According to r2SCAN+rVV10, VTe2 (C2/m) has a density of 6.55 g/cm³, an energy above competing phases of 99 meV/atom, a cohesive energy of 3.76 eV/atom and a states at Fermi level of 0.47 per eV per atom.
At the r2SCAN+U level, Zn2V4O9 (C2/c) shows a density of 5.13 g/cm³ and an energy above competing phases of 42 meV/atom.
According to DFT-PBEsol, the zirconium lead carbide Zr2PbC (P63/mmc, #194) has a density of 9.18 g/cm³ and a states at Fermi level of 0.44 per eV per atom. In experiments on it, the density is 9.2 g/cm³ (M2AX (211 MAX phase), theoretical density from lattice parameters).
At the r2SCAN+U level, Fe5(PO4)4 (P-1, #2) shows a density of 3.59 g/cm³ and an energy above competing phases of 20 meV/atom.
According to DFT-r2SCAN, intermetallic Mn5Ga3 (Cmmm, #65) has a density of 7.07 g/cm³, an energy above competing phases of 20 meV/atom, a cohesive energy of 3.26 eV/atom and a states at Fermi level of 0.59 per eV per atom.
According to DFT-r2SCAN, intermetallic La2CuAu2 (C2/m, #12) has a density of 9.90 g/cm³, an energy above competing phases of 28 meV/atom, a cohesive energy of 4.40 eV/atom and a states at Fermi level of 0.76 per eV per atom.
At the DFT-r2SCAN level, NaBa3SbO6 (R-3c) shows a density of 5.94 g/cm³, an energy above competing phases of -104 meV/atom and a cohesive energy of 4.96 eV/atom.
According to DFT-r2SCAN, intermetallic Fe3Sn7 (Im-3m, #229) has a density of 7.90 g/cm³, an energy above competing phases of 228 meV/atom, a cohesive energy of 3.45 eV/atom and a states at Fermi level of 0.62 per eV per atom.
At the r2SCAN+rVV10 level, the cadmium manganese telluride Cd3MnTe4 (Pmm2, #25) shows a density of 5.57 g/cm³, an energy above competing phases of 9 meV/atom and a cohesive energy of 2.70 eV/atom.
At the r2SCAN+U level, the sodium vanadium oxide Na2VO3 (Pnma, #62) shows a density of 3.30 g/cm³ and an energy above competing phases of 31 meV/atom.
At the r2SCAN+rVV10 level, the neodymium antimonide NdSb (P4/mmm, #123) shows a density of 7.71 g/cm³, an energy above competing phases of 326 meV/atom and a states at Fermi level of 0.29 per eV per atom.
At the DFT-r2SCAN level, Sn2OF5 (C2/m, #12) shows a density of 5.05 g/cm³, an energy above competing phases of -17 meV/atom and a cohesive energy of 4.21 eV/atom.
At the r2SCAN+rVV10 level, GeSb4Se4 (P-3m1, #164) shows a density of 5.93 g/cm³, an energy above competing phases of 35 meV/atom, a cohesive energy of 3.06 eV/atom and a states at Fermi level of 0.01 per eV per atom.
According to r2SCAN+D4, IrSbTe (P213, #198) has a density of 11.06 g/cm³ and an energy above competing phases of -99 meV/atom. In the lab, it shows a density of 11.2 g/cm³ (pyrite type, 298 K, ordered, X-ray density).
According to DFT-r2SCAN, the neodymium aluminum germanide NdAlGe (I41md, #109) has a density of 6.06 g/cm³, an energy above competing phases of -62 meV/atom and a states at Fermi level of 0.06 per eV per atom.
At the DFT-r2SCAN level, the iron aluminum germanide Fe14AlGe (Pm-3m, #221) shows a density of 7.66 g/cm³, an energy above competing phases of 6 meV/atom, a cohesive energy of 4.63 eV/atom and a states at Fermi level of 0.39 per eV per atom.